First-principles data

Formula; Case; Functional; Remark; Result
wz-AlN alloyed with P at an anion fraction of 2.08%; stress-free, Al48PN47 cell, single domain; DFT (LDA); not checked against measurements; "piezoelectric coefficient e33 1.64 C/m²; piezoelectric coefficient e31 -0.64 C/m²; piezoelectric coefficient e15 -0.36 C/m²; e31,f -1.15 C/m²"
charge-compensated La/Si co-doped polar orthorhombic Hf0.5Zr0.5O2 (Pca2_1) with La on 12.5% and Si on 6.25% of cation sites and vacancies on 3.12% of O sites; stress-free, one quasi-random Hf13Zr13La4Si2O62 cell, single domain, axis 1 the long one and 3 along the polarization as counted from fluorite; DFT (LDA); "not checked against measurements; functionals disagree widely"; piezoelectric coefficient e33 0.89 C/m²
polar orthorhombic (Pca21) HfO2 with V on 12.5% of the cation sites and compensating vacancies on 3.12% of the cation sites; stress-free, one quasi-random Hf27V4O64 cell, single domain, axis 1 the long one and 3 along the polarization as counted from fluorite; DFT-PBEsol; not checked against measurements; "piezoelectric coefficient e33 -1.52 C/m²; piezoelectric coefficient e31 -2.06 C/m²; piezoelectric coefficient e32 -1.40 C/m²; piezoelectric coefficient e15 -0.36 C/m²; piezoelectric coefficient e24 0.75 C/m²"
wurtzite Al0.67Sc0.33N in which Be replaces 6.25% of the cations and 2.08% of the N sites are left vacant for charge compensation; stress-free, one quasi-random Al29Sc16Be3N47 cell, single domain; DFT-HSE06; not checked against measurements; "piezoelectric coefficient e33 2.52 C/m²; piezoelectric coefficient e31 -0.67 C/m²; piezoelectric coefficient e15 -0.27 C/m²; e31,f -2.21 C/m²"
wurtzite GaN with Sc on 16.7% of the cation sites, with the dopants confined to every second basal plane; stress-free, Ga40Sc8N48 cell, single domain; DFT (LDA); not checked against measurements; "piezoelectric coefficient e33 1.11 C/m²; piezoelectric coefficient e31 -0.47 C/m²; piezoelectric coefficient e15 -0.32 C/m²; e31,f -0.87 C/m²"
ZrO2:(Gd,Nb) in the polar Pca2₁ phase, on 3.12% and 3.12% of cation sites respectively; stress-free, one quasi-random Zr30GdNbO64 cell, single domain, axis 1 the long one and 3 along the polarization as counted from fluorite; DFT-PBEsol; not checked against measurements; "piezoelectric coefficient e33 -1.62 C/m²; piezoelectric coefficient e31 -1.73 C/m²; piezoelectric coefficient e32 -1.84 C/m²; piezoelectric coefficient e15 -0.27 C/m²; piezoelectric coefficient e24 0.81 C/m²"
(Ca, Si)-codoped w-Al0.75Sc0.25N with Ca on 4.17% and Si on 4.17% of cation sites; stress-free, one quasi-random Al32Sc12Si2Ca2N48 cell, single domain; DFT (LDA); not checked against measurements; "piezoelectric coefficient e33 2.41 C/m²; piezoelectric coefficient e31 -0.75 C/m²; piezoelectric coefficient e15 -0.33 C/m²; e31,f -2.15 C/m²"
(Be, Sn)-codoped w-GaN with Be on 4.17% and Sn on 4.17% of cation sites; stress-free, one quasi-random Ga44Be2Sn2N48 cell, single domain; r2SCAN+rVV10; not checked against measurements; "piezoelectric coefficient e33 0.80 C/m²; piezoelectric coefficient e31 -0.44 C/m²; piezoelectric coefficient e15 -0.30 C/m²; e31,f -0.63 C/m²"
(Zn, Zr)-codoped w-AlN with Zn on 4.17% and Zr on 4.17% of cation sites; stress-free, one quasi-random Al44Zn2Zr2N48 cell, single domain; DFT-HSE06; not checked against measurements; "piezoelectric coefficient e33 1.68 C/m²; piezoelectric coefficient e31 -0.62 C/m²; piezoelectric coefficient e15 -0.32 C/m²; e31,f -1.18 C/m²"
(Ca, Zr)-codoped w-AlN with Ca on 12.5% and Zr on 12.5% of cation sites; stress-free, one quasi-random Al36Ca6Zr6N48 cell, single domain; DFT (LDA); not checked against measurements; "piezoelectric coefficient e33 2.26 C/m²; piezoelectric coefficient e31 -0.75 C/m²; piezoelectric coefficient e15 -0.33 C/m²; e31,f -1.99 C/m²"
wurtzite AlN with In on 33.3% of the cation sites; (0001) film at +3% biaxial strain, one quasi-random Al32In16N48 cell, single domain; r2SCAN+rVV10; not checked against measurements; "piezoelectric coefficient e33 1.87 C/m²; piezoelectric coefficient e31 -0.42 C/m²; piezoelectric coefficient e15 -0.21 C/m²; e31,f -1.13 C/m²"
wurtzite GaN alloyed with Mg at 4.17% of the metal sites and O at 4.17% of the non-metal sites; stress-free, one quasi-random Ga46Mg2N46O2 cell, single domain; DFT (LDA); not checked against measurements; "piezoelectric coefficient e33 0.86 C/m²; piezoelectric coefficient e31 -0.48 C/m²; piezoelectric coefficient e15 -0.33 C/m²; e31,f -0.70 C/m²"